Simulation summary

When ordered In<sub>0.8</sub>Al<sub>0.2</sub>P (space group R3m, #160) (-2% uniaxial strain along [0001]) is calculated with r2SCAN+rVV10, the hole conductivity effective mass (directional harmonic mean) is 0.230 mₑ.
When Be1 Cd2 S2 Se1 (space group P3m1, #156) is calculated with PBE, the hole conductivity effective mass (directional harmonic mean) is 0.364 mₑ, the G<sub>VRH</sub> is 14.63 GPa, the polycrystalline Young's modulus (Hill) is 40.33 GPa, the elastic stiffness constant C<sub>11</sub> is 64.55 GPa and the elastic stiffness constant C<sub>12</sub> is 47.71 GPa.